Au3Ag3Li2 (space group P-6m2), 1:1 superlattice; PBEsol; density: 12.14 g/cm³; ⟨dNN⟩: 2.778 angstrom; lattice parameter along the a axis: 5.590 angstrom; c-axis lattice parameter: 4.692 angstrom; average nearest-neighbor distance around Ag (CN = 12): 2.823 angstrom; average nearest-neighbor distance around Au (CN = 12): 2.823 angstrom